First-principles data

When LiGdAg₃Ir₃(SO₄)₈ [#2] is calculated with DFT-HSE06, the calculated bandgap is 3.61 eV.
We ran DFT-r2SCAN on Al₁₂Hf₃₅N₂₅ [#38] and found that its calculated bandgap is 0.00 eV.
We ran DFT-r2SCAN on Na₂S·5H₂O [#63] and found that its calculated bandgap is 3.92 eV.
We ran r2SCAN+U on LuFe2O5 [P21/c] and found that its calculated bandgap is 0.62 eV.
When InAlTeO₆ [#149] is calculated with DD-r2SCANH with spin-orbit coupling, the calculated bandgap is 5.27 eV.
We ran DFT-r2SCAN on MgS [#75] and found that its calculated bandgap is 2.94 eV.
When ordered ZnSe₀.₇₅S₀.₂₅ [#215] is calculated with DFT-HSE06, the calculated bandgap is 2.50 eV.
When Nd₂YMgO₅Cl [#14] is calculated with DFT-HSE06 (remark: 4f levels left out), the calculated bandgap is 5.44 eV.
When K3CaHP2O8 [C2/m] is calculated with DFT-r2SCAN, the calculated bandgap is 5.85 eV.
We ran DFT-HSE06 on SO₃ [#19] and found that its calculated bandgap is 7.56 eV.
When scheelite-type KRuO₄ is calculated with DFT-HSE06, the calculated bandgap is 1.59 eV.
When Ag₇Hg₄AlSn₃MoTe₈Se₈ [#1] is calculated with DFT-HSE06, the calculated bandgap is 0.00 eV.
We ran DFT-HSE06 on Rb₄(SO₄)Te [#26] and found that its calculated bandgap is 3.14 eV.
We ran DFT-r2SCAN on Zr3Bi2N2 [R-3m] and found that its calculated bandgap is 0.00 eV.
We ran DFT-r2SCAN on Sc₃CO₂ [#12] and found that its calculated bandgap is 0.00 eV.
We ran DFT-HSE06 on TaS₂Cl₂ [#12] and found that its calculated bandgap is 2.33 eV.
We ran DFT-r2SCAN on Ta3W2Sn2 [I4/mmm] and found that its calculated bandgap is 0.00 eV.
When LaN [#129] is calculated with vdW-DF3-opt2, the calculated bandgap is 0.00 eV.
We ran DD-RSH-CAM with spin-orbit coupling on Zn2InGaAl2Sn2N8 [Pc] and found that its calculated bandgap is 2.73 eV.
When FeSiP₆ [#12] is calculated with DFT-HSE06, the calculated bandgap is 0.20 eV.
We ran DD-RSH-CAM with spin-orbit coupling on BaWS₄ [#52] and found that its calculated bandgap is 3.06 eV.
When Bi15CuTi15MoO56 [C2] is calculated with DFT-r2SCAN, the calculated bandgap is 0.96 eV.
When CdZn₂S₃ [#9] is calculated with r2SCAN+rVV10, the calculated bandgap is 2.18 eV.
We ran DD-RSH-CAM with spin-orbit coupling on Zn₂TiGeN₄ [#82] and found that its calculated bandgap is 4.37 eV.